When the reaction [C5H14NSi]* + HfI4 → I* + [C5H14NSi]HfI3* at a full inhibitor layer of (dimethylamino)trimethylsilane (bound by SiMe3(NMe2) → SiC5H14N* + ½ H2; 2.0 per nm²) on clean tungsten (110) surface (1.48 nm² cell) is calculated with r2SCAN+rVV10, the Bader charge of the reacting W atom at the transition state is 0.01 e, the Bader charge of the reacting N atom at the transition state is -1.50 e, the Bader charge of the reacting Hf atom at the transition state is 1.93 e and the Bader charge of the reacting I atom at the transition state is -0.55 e.